## BaHfMgSe4 [Pnma, orthorhombic]
r²SCAN results
net spin moment: 0.0 Bohr magnetons per atom